Calculated properties

Al4 Co1 Pt1 Ru2 [P4/mmm], iron-on-ruthenium substitution (Fe(Ru)) (site 1 of 2), 1 of 8 replaced / MS0 / DOS within ~0.4 eV of EF: 0.284 states/eV per atom / spin polarization around the Fermi energy: -13.54 % / M_tot per cell: 4.646 Bohr magnetons / highest spin moment of any atom: 1.249 Bohr magnetons
epsilon-FeSi [P213], Ir substituting for Fe, 1 in 16 / MACE-MPA-0 (machine-learned potential) / ΔE_sub: -0.04 eV
Ag1 Pd4 [Immm], (001) surface plane, 13.8 Å thick film / HISS / computed energy gap: 0.00 eV
As2 Hf6 V1 [P-62m], (10-10) surface plane, 6.4 Å thick film / r2SCAN+SOC / workfunction: 3.78 eV
TiNb3Mo5 [Imm2] / PET-MAD-S 1.6 (machine-learned potential) / volume: 16.6 Å3/atom
N1 Pt1 V3 [C2/m] / r2SCAN+SOC (remark: doubtful: it includes the strain energy of another functional's geometry) / formation energy per atom: -0.83 eV atom⁻¹
Ag1 I5 Na4 [R-3m], neutral missing sodium atom (v(Na)) (site 2 of 2), 30-atom host supercell, chemical potentials taken from the elemental phases / PBEsol / ΔEf: 3.05 eV
Co1 Cu2 Ni1 [P3m1] / PBEsol / length of lattice vector a: 2.476 Å / lattice parameter c: 8.171 Å
Co1 Cu5 Pt4 [P-1] / PBEsol+DMFT / largest lasting magnetic moment of any d shell in the paramagnetic regime: 1.728 Bohr magnetons / largest instantaneous d-shell moment m_inst: 1.935 Bohr magnetons
ordered Zn0.5Cd0.5O [Cm] / WC / bulk elastic modulus: 135 GPa
ordered ScTiSi0.25Ge0.75 [I4mm] / PBEsol / formation energy per atom: -0.76 eV atom⁻¹
C2 Hf1 Sb2 Sc3 [P3m1], (11-20) surface plane, 5.1 Å thick film / PET-OMat-S (machine-learned potential) / surface energy per unit area: 1.49 J m-2